Crystal	Space group	System	Method	Remark	Ionization potential [eV]
Rb2LiAs	Cmcm	(010) surface, 8.2 Å film	DFT-PBEsol	-	1.53
FeSrO$_6$I	P312	(11$\bar{2}$0) facet, film thickness 7.8 Å	r2SCAN+rVV10	not the ground state	6.38
ZrO2	C2/m	(010) surface, 16.3 Å film	r2SCAN+D3(BJ)-ATM	-	6.67
HgCd$_2$Te$_3$	Imm2	(010) facet, film thickness 20.7 Å	hybrid DFT (HSE06)	-	5.48
hafnium tungstate	P$\bar{3}$m1	2D sheet, layer count 2	r2SCAN+D3(BJ)	-	9.36
TaFeSr$_2$O$_6$	-	film, in (010) orientation,, around 11 Å in thickness	HISS	not the ground state	7.06
ScAlN2	P3m1	(11-20) surface, 6.6 Å film	DFT (r2SCAN)	-	4.73
Bi2SSe2	Pnma	(010) surface, 6.1 Å film	DFT-PBEsol	-	5.00
antifluorite magnesium germanide	Fm$\bar{3}$m	(111) facet, film thickness 11.0 Å	DFT-PBEsol	-	3.34
CoPSe	Pca21	(010) surface, 11.1 Å film	hybrid DFT (HSE06)	-	5.68
SnPb$_3$Se$_2$Te$_2$	Cm	(010) facet, film thickness 8.8 Å	DFT (r2SCAN)	-	4.76
Mo$_2$Nb$_2$O$_{11}$	R$\bar{3}$m	2D sheet, 1L	r2SCAN+D3(BJ)	-	9.06
scandium(III) sulfide	C2/c	(010) facet, film thickness 16.3 Å	DFT-PBEsol	-	5.61
ZnSn$_2$O$_3$	Pmn2$_1$	2D sheet, 1L	HSE12	-	5.87
Hf$_3$Lu$_4$O$_{12}$	P$\bar{1}$	(110) facet, film thickness 7.8 Å	DFT (r2SCAN)	-	6.21
IrAsTe	P2$_1$/c	(001) facet, film thickness 15.5 Å	LAK	-	4.97
PbClBr	Pnma	(110) facet, film thickness 7.8 Å	DFT-PBEsol	-	6.66
GaYSe$_2$	R$\bar{3}$m	(11$\bar{2}$0) facet, film thickness 8.1 Å	WC	-	4.19
AuRbSeS$_2$	C2/c	(100) facet, film thickness 12.1 Å	DFT-PBEsol	doubtful: the cells may differ in a second way, such as a distortion that only some of them made, so their differences needn't come from the stated change	4.80
InAl3P4	Cm	(010) surface, 3.9 Å film	DFT (r2SCAN)	-	6.08
strontium iodide	R$\bar{3}$m	2D sheet, layer count 3	r2SCAN+D3(BJ)	-	6.97
MoSSe	-	2D sheet	hybrid DFT (HSE06)	-	6.04
Cu2HgSiSe2Te2	Fmm2	(110) surface, 5.9 Å film	r2SCAN+D3(BJ)	-	5.30
SnTeS$_4$	-	neutral antisite Te on the S sublattice ($\mathrm{Te_{S}}$) (next to 1 Sn and 2 Te) in a sheet, supercell of 36 atoms	HISS+SOC	doubtful	6.54